Calculations on the first transition state in the aqueous cleavage of the Si-H bond of SiH(GeH3)F-H (a cluster model of SiGe) by HF (3 further explicit waters, etchant at 1 mol/L, associative path; at this point: Si-F forms) with B3LYP-D4/C-PCM yield a r(Si–H_leaving) of 1.477 angstrom, an imag. freq. (abs. value) of 81 cm^-1, a length of the partially formed Si-F bond of 2.346 angstrom and an attack angle relative to the bond to the leaving group of 77 degrees.